First-principles data

A surface Zn atom (bonded to 3 O, and to Cl of the adsorbate; 0.9 Å below the adsorbate-free surface's top heavy atom) beside intact adsorbed TaCl5 on a-InGaZnO₄ functionalized with OH at 6.9 groups/nm² (coverage 0.86 per nm²) was studied in r²SCAN on r²SCAN+rVV10 geometries (remark: one small patch, and a learned potential made the glass; the surface is metastable, as it has a lower form; at best metastable, as a reacted form is lower; a bond of the surface opens), where its net Bader charge of the zinc atom in the ground state equals 1.28 e and its Q_Bader of Zn (final state, incl. core-hole charge) equals 1.87 e.
Within LDA, Be-doped polar orthorhombic HfO₂ (Pca2₁) with Be on 3.12% of cation sites and charge-compensating vacancies on 1.56% of O sites (stress-free, one quasi-random Hf31BeO63 cell, uniform polarization reversal through the tetragonal structure) (remark: not checked against measurements; the tetragonal structure is distorted) is found to have a barrier height for polarization switching of 56.7 meV per formula unit, an energy difference between the reversed and initial states at fixed dopant positions of 4.5 meV per formula unit and a spontaneous polarization P_s (half the switched charge along c) of 53.2 μC cm⁻².
Within ωB97M-V//ωB97X-D3(BJ), gaseous Co(CO)(NO)(CNMe) (name: carbonyl(methyl isocyanide)(nitrosyl)cobalt) (remark: spin-contaminated) is found to have a Co 3d character of the excess-electron orbital in the relaxed anion of 88 %, a Co 4s character of the excess-electron orbital in the relaxed anion of 10 % and a r_rms (added-electron orbital, anion at its optimized geometry) of 1.0 Å.
An inhibitor layer of (dimethylamino)trimethylsilane (bound by SiMe3(NMe2) → SiC3H9* + C2H6N*, opening a bond of the surface) on dried amorphous SiO2, with strained, exposed Si and 1.4 free OH per nm² (1.45 nm² cell) was studied in optB88-vdW//r²SCAN+rVV10 (remark: r2SCAN+rVV10 missed its lab check on layers' densities and losses; one more molecule would fit; one patch of a glass that a learned potential made; the slab has a lower form), where its reaction energy per additional molecule on increasing the coverage from 0 to 0.7 nm⁻² equals -3.58 eV and its reaction energy per additional molecule on increasing the coverage from 0.7 to 1.4 nm⁻² equals -1.72 eV.
The band of the Ge-H stretch of GeH bonded to three Ge (one mode per cell) at the reacting site after the step O-H* + MoO2Cl2 → O-MoO2Cl* + HCl on fully passivated Ge(100)-2×1 with one OH on each dimer atom along one side of the row and one H on each along the other (1.3 nm² cell) was studied in rev-vdW-DF2 (remark: the product may have lower forms), where its average length of the stretching bonds equals 1.549 Å.
Within r2SCAN, Si vacancy in HfSi (Pnma) (remark: this method missed its lab check on diffusion in compounds) is found to have an E_f,eff (300 °C, stoichiometric composition) of 2.26 eV.
Within DD-PBE0, one N atom replacing one O atom in amorphous Ga-Zn oxide (Ga:Zn atomic ratio 2:1) (at an O site originally bonded to Ga at 1.83 Å, Ga at 1.94 Å, Zn at 2.09 Å, Fermi level at the conduction band minimum, against ½N2 and ½O2) (remark: a learned potential made the glass; not checked against measurements, and a related check on crystals missed; one site in one model) is found to have an energy of formation for charge state -1 of 2.95 eV.
Within r²SCAN+rVV10, one NH3 molecule in organosilicate glass (SiCOH) with CH2 as a quarter of its bridges (modelled as Si32C16O48H32) (at one cell's lowest site, centred 2.22 Å from the nearest atom of the undisturbed glass, closest contact H to H 2.28 Å, at rest) (remark: the glass is a bond-switching model) is found to have a harmonic vibrational frequency of the guest's highest mode with the glass atoms frozen of 3550 cm⁻¹, a harmonic wavenumber ν̃ of the 2nd highest guest mode in a rigid glass matrix of 3530 cm⁻¹, an ω_harm of the guest (3rd highest mode, fixed host) of 3420 cm⁻¹, a guest harm. vib. freq. (4th highest, glass fixed) of 1650 cm⁻¹, a guest harm. vib. freq. (5th highest, glass fixed) of 1640 cm⁻¹ and a guest harm. vib. freq. (6th highest, glass fixed) of 1120 cm⁻¹.